First-principles data

- HfZrO4 in Pc, W on Hf's site next to interstitial H, polar orthorhombic phase, Hf and Zr in alternate (001) planes, charge -2, spin 1/2, about C1 symmetry: r2SCAN on HSE06 geometries net spin on all the H atoms 0.03 electrons, net spin on all the Hf atoms 0.00 electrons, net spin on all the O atoms 0.18 electrons, net spin on all the W atoms 0.77 electrons, net spin on all the Zr atoms 0.02 electrons